First-principles data

Within r2SCAN meta-GGA, Σ5 (310)[001] symmetric tilt grain boundary of Cu3Au-type Al3Sc with substitutional S on Sc sites (segregant areal density 1.89 nm^-2) is found to have a minimum S–Al separation of 2.34 Å, a minimum S–Sc separation of 2.49 Å and a GB expansion along the plane normal, referenced to the clean GB of 0.26 Å.